- Li4NiZn3 (P4/mmm), on the lattice of Mg4NiZn3: hybrid DFT (HSE06) density of states within about 0.2 eV of the Fermi energy 0.368 states/eV per atom
- Ni1 Pt1 S4 (P2/m): r2SCAN+rVV10 density of states within about 0.2 eV of the Fermi energy 0.265 states/eV per atom
- Ga1 N1 Ti2 (R3m): DFT (r2SCAN) density of states within about 0.2 eV of the Fermi energy 0.446 states/eV per atom, mean Fermi speed 3.592 10⁵ m/s, direction-averaged ωp 3.773 eV, Drude plasma frequency for light polarized in the basal plane 4.196 eV, intraband plasma energy for polarisation parallel to the c axis 2.739 eV, ⟨ρλ⟩ (orientational average) 14.79 10⁻¹⁶ Ω m²
- ZrNbRuC (P63mc): DFT (LDA) density of states within about 0.2 eV of the Fermi energy 0.513 states/eV per atom
- C2 Ta1 Zr1 (Pmmn): HSE12s+SOC density of states within about 0.2 eV of the Fermi energy 0.220 states/eV per atom
- C1 Hf2 N2 Ti1 (I4mm): DFT (PBEsol) density of states within about 0.2 eV of the Fermi energy 0.317 states/eV per atom, Hill-averaged shear modulus GH 190.6 GPa, modulus of elasticity (Hill average) 462.5 GPa, C11 507.9 GPa, C12 184.3 GPa, C13 115.3 GPa
- Al2 Mo1 Ni1 (Fm3̄m), (001)-plane biaxial strain: +3%, cell clamped out of plane: DFT (LDA) density of states within about 0.2 eV of the Fermi energy 0.930 states/eV per atom, mean Fermi speed 3.545 10⁵ m/s, average in-plane normal stress (+ tensile, − compressive) 10.30 GPa
- Fe2 Si1 (P3̄m1), +0.75% [0001]/[112̄0] shear strain: DFT (PBEsol) density of states within about 0.2 eV of the Fermi energy 0.573 states/eV per atom, spin polarization P close to the Fermi level 54.40 %, max. atomic spin moment ms 2.552 Bohr magnetons, strain energy Es 0.228 meV/atom, tangential stress 0.928 GPa